Calculated properties

the second transition state in the aqueous cleavage of the Si-Ge bond of SiH(GeH3)(OH)-GeH3 (a cluster model of SiGe) by water (3 further explicit waters, in pure water, direct path with no adduct; at this point: H transfer) was studied in B3LYP-D4/C-PCM, where its r(Si–Ge_leaving) equals 4.111 Å and its magnitude of the imaginary wavenumber equals 830 cm⁻¹.
Within B3LYP-D4/C-PCM, the first transition state in the aqueous oxidation of the Si-Ge bond of SiH2(GeH3)-GeH3 (a cluster model of SiGe) by HO2⁻ (3 further explicit waters, etchant at 1 mol/L, multistep oxidation; at this point: Si-O forms) is found to have a r(Si–Ge_leaving) of 2.391 Å, a magnitude of the imaginary wavenumber of 86 cm⁻¹, a r(Si–O, forming) of 2.319 Å and a ∠(forming bond, bond to LG) of 81 degrees.
Within B3LYP-D4/C-PCM, the first intermediate in the aqueous cleavage of the Si-Ge bond of Si(OSiH3)2(GeH3)-GeH3 (a cluster model of SiGe under its native oxide) by OH⁻ (3 further explicit waters, etchant at 1 mol/L, associative path; at this point: adduct) is found to have a r(Si–Ge_leaving) of 2.591 Å.
the SiGe model cluster SiH2(OH)-Ge(GeH3)3 at the second transition state of its silicon–germanium bond scission by HF in aqueous medium (3 further explicit waters, etchant at 1 mol/L, associative path; at this point: Si-Ge breaks) was studied in B3LYP-D4/C-PCM, where its r(Si–Ge_leaving) equals 3.052 Å and its magnitude of the imaginary wavenumber equals 45 cm⁻¹.
the second intermediate in the aqueous cleavage of the Si-Ge bond of Si(OSiH3)(GeH3)2-GeH3 (a cluster model of SiGe under its native oxide) by HF2⁻ (3 further explicit waters, etchant at 1 mol/L, associative path; at this point: with the bond broken and a new group on the center) was studied in B3LYP-D4/C-PCM, where its r(Si–Ge_leaving) equals 3.962 Å, its interatomic distance between Si and F in the new bond equals 1.648 Å and its angle between the newly formed bond and the leaving-group bond equals 170 degrees.
Within B3LYP-D4/C-PCM, intermediate 2 of the SiH2(GeH3)-GeH3 + H2F3⁻ reaction in water (Si–Ge scission, cluster model of SiGe) (3 further explicit waters, etchant at 1 mol/L, associative path; at this point: with the bond broken and a new group on the center) is found to have a r(Si–Ge_leaving) of 3.530 Å, an interatomic distance between Si and F in the new bond of 1.688 Å and an angle between the newly formed bond and the leaving-group bond of 162 degrees.
Within B3LYP-D4/C-PCM, the third transition state in the aqueous cleavage of the Si-Ge bond of Si(GeH3)2F-GeH3 (a cluster model of SiGe) by water (3 further explicit waters, in pure water, associative path; at this point: 2 H transfers) is found to have a r(Si–Ge_leaving) of 4.179 Å and a magnitude of the imaginary wavenumber of 1131 cm⁻¹.
Within B3LYP-D4/C-PCM, TS1 (aqueous Si–Ge cleavage by HF2⁻, Si(SiH3)2(OH)-GeH3 cluster model of SiGe) (3 further explicit waters, etchant at 1 mol/L, associative path; at this point: Si-F forms and 2 H transfers) is found to have a r(Si–Ge_leaving) of 2.454 Å, a magnitude of the imaginary wavenumber of 103 cm⁻¹, a r(Si–F, forming) of 2.118 Å and a ∠(forming bond, bond to LG) of 179 degrees.
Within B3LYP-D4/C-PCM, SiH(GeH3)2-GeH3(aq) (dash indicates the target bond, before onset of attack) is found to have a r(Si–Ge_leaving) of 2.390 Å.
Within B3LYP-D4/C-PCM, TS2 (Si–Ge hydrolysis assisted by H3PO4, SiGe model cluster SiH2(GeH3)-GeH3, aqueous phase) (3 further explicit waters, etchant at 1 mol/L, direct path with no adduct; at this point: 3 H transfers) is found to have a r(Si–Ge_leaving) of 3.532 Å and a magnitude of the imaginary wavenumber of 521 cm⁻¹.
Within B3LYP-D4/C-PCM, the first intermediate in the aqueous oxidation of the Si-Ge bond of SiH2(OH)-GeH3 (a cluster model of SiGe) by peracetic acid (3 further explicit waters, etchant at 1 mol/L, multistep oxidation; at this point: adduct) is found to have a r(Si–Ge_leaving) of 2.412 Å.
the intermediate in the aqueous cleavage of the Si-Ge bond of SiH2(GeH3)-GeH3 (a cluster model of SiGe) by water (helped by F⁻) (3 further explicit waters, etchant at 1 mol/L, direct path with no adduct; at this point: with the bond broken and a new group on the center) was studied in B3LYP-D4/C-PCM, where its r(Si–Ge_leaving) equals 5.133 Å, its interatomic distance between Si and O in the new bond equals 1.663 Å and its angle between the newly formed bond and the leaving-group bond equals 57 degrees.
the SiGe model cluster SiH2(GeH3)-GeH3 at the second transition state of its silicon–germanium bond scission by H3PO4 in aqueous medium (3 further explicit waters, etchant at 1 mol/L, direct path with no adduct; at this point: H transfer) was studied in B3LYP-D4/C-PCM, where its r(Si–Ge_leaving) equals 6.255 Å and its magnitude of the imaginary wavenumber equals 684 cm⁻¹.
Within B3LYP-D4/C-PCM, the second intermediate in the aqueous cleavage of the Si-Ge bond of Si(GeH3)(OH)2-GeH3 (a cluster model of SiGe) by two HF (3 further explicit waters, etchant at 1 mol/L, its parts already together, associative path; at this point: with the bond broken and a new group on the center) is found to have a r(Si–Ge_leaving) of 4.220 Å, an interatomic distance between Si and F in the new bond of 1.623 Å and an angle between the newly formed bond and the leaving-group bond of 134 degrees.
Within B3LYP-D4/C-PCM, the third transition state of the Si-Ge bond rupture mechanism in the wet etching of SiGe by aqueous HF2⁻ (cluster model SiH3-GeH3) (3 further explicit waters, etchant at 1 mol/L, associative path; at this point: 2 H transfers) is found to have a r(Si–Ge_leaving) of 3.660 Å and a magnitude of the imaginary wavenumber of 1296 cm⁻¹.
intermediate 2 of the Si(GeH3)3-GeH3 + HF2⁻ reaction in water (Si–Ge scission, cluster model of SiGe) (3 further explicit waters, etchant at 1 mol/L, associative path; at this point: with the bond broken and a new group on the center) was studied in B3LYP-D4/C-PCM, where its r(Si–Ge_leaving) equals 3.828 Å, its interatomic distance between Si and F in the new bond equals 1.680 Å and its angle between the newly formed bond and the leaving-group bond equals 176 degrees.